Calculated properties

rhombohedral CS14 [R-3m] / DFT-LDA / calculated band gap E_g: 2.0 eV
hexagonal RbAgS [P-6m2] / DFT (PBEsol) / volume: 26 Å³ per atom
monoclinic GaAlSb2 [P21/m] / r2SCAN meta-GGA / volume: 30 Å³ per atom
tetragonal Mg5CdPt4Au2 [I4/mmm], under an applied pressure of 10 GPa / HSEsol / volume: 15 Å³ per atom
tetragonal LiFeF4 [I-4] / HSE06 hybrid DFT / calculated band gap E_g: 6.0 eV
cubic TiPdAuIn [F-43m] / BEEF-vdW / volume: 18 Å³ per atom
tetragonal Li2InGaS4 [I-4], under an applied pressure of 8 GPa / r2SCAN meta-GGA / lattice parameter along the a axis: 5.341 Å / c-axis lattice parameter: 10.48 Å / crystal density: 3.629 g/cc / avg. NN distance r_NN: 2.268 Å / average distance from the S site to its 4 nearest neighbors: 2.300 Å
KY2F7 [Cmmm] / DFT (PBEsol) / ΔE_f: -3.9 eV/atom
orthorhombic Cs2PtS2 [Immm] / HSE06 hybrid DFT / bulk elastic modulus: 34 GPa
tetragonal Cs2MgCdAs2 [P-4m2] / BEEF-vdW / bulk elastic modulus: 16 GPa
triclinic Gd3CuO6 [P-1] / LDA+U / total magnetic moment per atom: 2.1 Bohr magnetons per atom
orthorhombic In2Ga2P3Bi [Cmm2] / DFT (PBEsol) / volume: 25 Å³ per atom
tetragonal HfZr2SnO8 [P-42m] / r2SCAN+D3(BJ)-ATM (remark: doubtful) / harmonic average of the effective mass of holes over crystal directions: 2.079 m_e
Sn4ZnPbS2Te4 [Cm] / r2SCAN meta-GGA / ΔE_f: -0.4 eV/atom
Fe3Cu [I4/mmm] / r2SCAN+rVV10 / D(E) averaged from about 0.2 eV below to about 0.2 eV above E_F: 0.589 states/eV per atom / average Fermi velocity: 4.378 10⁵ m/s / spin polarization around the Fermi energy: -54.57 % / maximum site-projected spin moment: 2.901 μB
tetragonal Sn4Te5 [I4/m] / r2SCAN meta-GGA / ΔE_f: -0.2 eV/atom
cubic Rh2CuAl [Fm-3m] / r2SCAN meta-GGA / lowest zone-centre optic mode frequency (negative when imaginary): 186.2 cm⁻¹
PbN3Cl [P21/m] / HSE06 hybrid DFT / calculated lowest direct bandgap: 3.866 eV
tetragonal Co2NiAl [P4/mmm], under an applied pressure of 12 GPa / BEEF-vdW (remark: without LO-TO splitting) / highest phonon wavenumber at q = 0 (without LO–TO splitting): 379 cm⁻¹
trigonal Mn8SeTe7 [P3m1] / HSE06 hybrid DFT (remark: not the ground state; without LO-TO splitting) / highest phonon wavenumber at q = 0 (without LO–TO splitting): 229 cm⁻¹
hexagonal Ta2VN3 [P-62c] / PET-OMat-S (machine-learned potential) / volume: 11 Å³ per atom
rhombohedral BaLa2Pt [R3m] / HSE06 hybrid DFT / lowest zone-centre optic mode frequency (negative when imaginary): 26.45 cm⁻¹
orthorhombic Rb3Ag2I5 [Immm] / r2SCAN meta-GGA / ΔE_f: -1.3 eV/atom
orthorhombic CdSiPBi [I212121], uniaxial strain ∥ [010]: +2.4%, transverse dimensions constant / HSE06 hybrid DFT / calculated lowest direct bandgap: 0.188 eV / E(ε) − E(0): 4.508 meV atom⁻¹ / σ (uniaxial, tension positive): 2.322 GPa